crystal & symmetry & system & functional & result \\
\hline
Sr2Ni5Zn12 & R-3m & - & r2SCAN meta-GGA & n(Ni 3d) per atom summed over filled states 9.1; mean energy of the filled nickel 3d states measured from the Fermi level -1.68 eV; n(Zn 3d) per atom summed over filled states 10; mean energy of the filled zinc 3d states measured from the Fermi level -7.51 eV \\
CaCu3Ga2Ru2O12 & Pn-3 & - & r2SCAN shifted to the HSE06 gap & n(0) 2.91; high-frequency dielectric constant 8.47; n at 589 nm 4.30; absorption threshold for vertical transitions at α = 1 μm⁻¹ 1.84 eV; computed absorption onset energy minus bandgap 0.01 eV; absorption threshold for vertical transitions at α = 10 μm⁻¹ 1.99 eV \\
Ba5Bi2Sb & Pbam & 121Sb Mössbauer spectroscopy & r2SCAN+rVV10 & chemical isomer shift of antimony with respect to InSb 0.78 mm/s; signed quadrupole coupling constant (QCC) of Sb -5.69 mm/s; EFG tensor eigenvalue Vzz for Sb 13.0 ×10²¹ V/m²; asymmetry parameter of the electric field gradient at Sb 0.34 \\
Cs4RbPu3O12 & I4/mmm & - & r2SCAN+U & n(Cs 5p) per atom summed over filled states 5.9; Cs 5p-band center vs. VBM (occupied states) -6.74 eV; n(Rb 4p) per atom summed over filled states 5.9; Rb 4p-band center vs. VBM (occupied states) -9.55 eV; n(Pu 6d) per atom summed over filled states 1.6; Pu 6d-band center vs. VBM (occupied states) -3.54 eV \\